According to hybrid DFT (HSE06), TiZnAl (space group P-6m2) (on the lattice of TiZnGa) has a calculated bandgap of 0.0 eV.
At the hybrid DFT (HSE06) level, Fr2MnI2Cl4 (space group I4/mmm, tetragonal) shows a calculated bandgap of 1.1 eV.